DFT results

crystal  symmetry  case  method  remark  electron effective mass m* [m₀]  measured
Mo2 O8 Zr1  -  2D form, +2% in-plane biaxial strain  GGA-PBE  -  0.65  -
trigonal As1 In1 O4  P3121  +1.6% (0001) biaxial strain  LDA  -  0.39  -
Cs2Ge2Cl3Br3  Cm  +2.4% biaxial strain in the (001) plane, other dimensions held  LDA  -  0.13  -
trigonal Cd5 S5 Se1 Zn1  P3m1  -  GGA-PBE  -  0.11  -
Ge2In2O5  P-3m1  on the lattice of Ge2Ga2O5  rev-vdW-DF2  doubtful  0.20  -
trigonal Hf2 S6 Ti1  P-3m1  -  rev-vdW-DF2  doubtful: the gap is so narrow that the bands may be inverted  0.79  -
Mo2S3Se  P3m1  +3% biaxial strain in the (0001) plane  GGA-PBEsol  doubtful: the gap is so narrow that the bands may be inverted  0.58  -
hexagonal Ag1 K5 S3  P-62m  -  PW91  -  0.32  -
monoclinic ordered ScTa0.5Nb0.5O4  P2  +2.4% axial strain along [100] at fixed cross-section  TPSS  -  1.96  -
ZnSiN2  R3m  -  GLLB-SC  -  0.26  -
TiO2  P6222  -  optB88-vdW  -  1.21  TiO2 (anatase, I41/amd): electron mass = 1 m_e (single crystal)
rhombohedral ordered AsSbS1.5Se1.5  R3m  P = 1 GPa  r²SCAN  -  0.71  -